Calculated properties

LAK gives As substituting for S in tetragonal ordered Ge0.5Si0.5S2 (space group I-4) (site fraction 1/20) a calculated gap between the highest occupied and lowest unoccupied levels of 1.524 eV.

rev-vdW-DF2 gives a 2D sheet of rhombohedral Bi2GeTe4 (space group R-3m) (1L) a cleavage energy Ecl of 0.3 J m-2.

GGA-PBE gives the (11-20) surface of rhombohedral ordered CdS0.2Te0.8 (space group R3m) (8.9-Å-thick slab) (remark: doubtful: it includes the strain energy of another functional's geometry) a γ_surf of 0.2 J m-2.

GGA-PBEsol predicts that a neutral Nb-site vacancy in ilmenite-type LiNbO3 (supercell size: 40 atoms) has a M_tot per cell of 5 μ_B and a maximum local spin moment of 0.805 μ_B.

revPBE gives the (0001) surface of rhombohedral In2O3 (14.6-Å-thick slab) (remark: doubtful: it includes the strain energy of another functional's geometry) a γ_surf of 1.0 J m-2.

Experimentally, BaS (cubic, Fm-3m) has an ionisation energy of 4.9 eV (298 K, photoelectric threshold). HSE06 hybrid DFT gives the (110) surface of rock-salt BaS (space group Fm-3m) (11.2 Å film) an ionisation energy of 4.3 eV.

Measurements on BN (cubic, F-43m) find an electron affinity of -0.3 eV. GGA-PBE gives the (10-10) surface of w-BN (space group P63mc) (6.6 Å film) an electron affinity (EA) of 1.3 eV.

r2SCAN meta-GGA predicts that monoclinic ordered Nb0.25Ta0.75Se2 (space group C2/m) has a ρ of 7.823 g/cc, an average distance from each atom to its closest neighbor of 2.550 Å, a unit-cell parameter a of 11.80 Å, a b of 6.979 Å, a cell length c of 6.536 Å and a conventional unit cell angle β of 90.07 °.

MACE-MPA-0 (machine-learned potential) predicts that SnSi2CGe2 (space group Imm2) (remark: doubtful: it relaxed to a cell whose proportions differ from the given one's by over 8%) has a B0 of 79 GPa.

GGA-PBEsol predicts that the (11-20) surface of Pb3SSeTe (space group P3m1) (6.6 Å film) (remark: doubtful: it includes the strain energy of another functional's geometry) has a γ_surf of 0.5 J m-2.

HSE06 hybrid DFT gives N substituting for O (5-fold site) in BaSrTi2O6 (space group R3m) (16.7% N) a calculated gap between the highest occupied and lowest unoccupied levels of 0.382 eV, a M_tot per cell of 1 μ_B and a maximum local spin moment of 0.566 μ_B.

SevenNet-l3i5+D3(BJ) (machine-learned potential) predicts that a neutral O-site vacancy (site 1 of 3) in monoclinic B2BaCuO5 (space group C2) (supercell size: 27 atoms, reference: pure elements) has an E_form of 5.1 eV.

GGA-PBEsol predicts that MgCdCr4Se8 (space group F-43m) has a calculated energy band gap of 0.4 eV.

GGA-PBEsol predicts that a thin film exposing the (001) face of O2Si (approx. thickness 9 Å, S instead of the outermost O) has an average distance from each atom to its closest neighbor of 1.662 Å and a nearest-neighbour distance from a substitution site to the rest of the slab of 1.937 Å.

GGA-PBEsol gives trigonal HfN3Zr2 (space group P-3m1) a mean atomic volume of 12 A^3/atom.

rev-vdW-DF2 gives the (10-10) surface of 2H-CSi (hydrogen-terminated film, 10.7 Å thick) (remark: doubtful: it includes the strain energy of another functional's geometry) a surface energy referenced to the bulk and molecular H2 of 0.204 J m-2.

GGA-PBEsol predicts that the (11-20) surface of InGaPAs (space group P3m1) (4.1 Å film) has an ionisation energy of 5.5 eV.

r2SCAN meta-GGA gives Se substituting for F in hexagonal AsFH4 (space group P63mc) (site fraction 1/6) (remark: doubtful: it includes the strain energy of another functional's geometry) a ΔE_sub of 4.7 eV.

GGA-PBEsol predicts that orthorhombic C3HfZr2 (space group Immm) has a mean atomic volume of 13 A^3/atom.

GGA-PBE gives C substituting for N in cubic Mg4N4Ti (space group P-43m) (x_C = 12.5%) a M_tot per cell of 1 μ_B and a maximum local spin moment of 0.328 μ_B.

WC gives the (110) surface of orthorhombic Co2PdPt (space group Pmmm) (4.4-Å-thick slab) an E_vac − EF of 5.2 eV.

GGA-PBE predicts that the (11-20) surface of TaNbC2 (space group R-3m) (6.3 Å film) has an electronic density of states near the Fermi level (within about 0.2 eV) of 0.403 states/eV per atom.

GGA-PBEsol gives As substituting for Sn in tetragonal ordered Sn0.25Si0.75 (space group P-4m2) (site fraction 1/8) a ΔE_sub of 0.1 eV.

GGA-PBE predicts that a neutral Si-site vacancy (site 3 of 4) in monoclinic ordered Si0.5Ge0.375Sn0.125 (space group Pm) (biaxially strained by +0.75% in the (100) plane (ordered-cell indices), supercell of 32 atoms) has a mean outward displacement of first-shell atoms from the defect site of -0.521 Å and a maximum host-atom displacement Δr_max of 1.978 Å.

GGA-PBE predicts that the (001) surface of rocksalt HLi (4.0-Å-thick slab) has an ionisation energy of 4.1 eV.

optB88-vdW predicts that hexagonal AsHf3PS3 (space group P-6) (remark: doubtful: the cell and its end members may not have kept one structure) has a mixing energy relative to Hf3As2S3 and Hf3P2S3 in the P-62m structure of -0.884 meV atom⁻¹.

r2SCAN+rVV10 predicts that the (001) surface of monoclinic FeO3Si (space group C2/c) (7.5-Å-thick slab) has a maximum local spin moment of 3.485 μ_B.

GGA-PBEsol gives a neutral O interstitial in Sc3AlN4 (space group P4/mmm) (32-atom cell, from the pure elements) an E_form of -1.0 eV.

r2SCAN meta-GGA gives rhombohedral ordered Ga0.6Al0.4P (space group R3m) a calculated minimum vertical band gap of 2.256 eV.

rev-vdW-DF2 predicts that neutral antisite Ge on the Rh sublattice in FeSi-type GeRh (32-atom cell, Rh-rich growth conditions) (remark: doubtful: it includes the strain energy of another functional's geometry) has an E_form of 3.9 eV.

RPBE predicts that a neutral Co-site vacancy (site 1 of 2) in orthorhombic Co3NiSi8 (space group Pmmm) (supercell size: 24 atoms) has an electronic density of states near the Fermi level (within about 0.4 eV) of 0.251 states/eV per atom.

HSE06 hybrid DFT gives the (010) surface of monoclinic ordered SnS0.5Te0.5 (space group Cm) (4.3-Å-thick slab) an ionisation energy of 5.1 eV.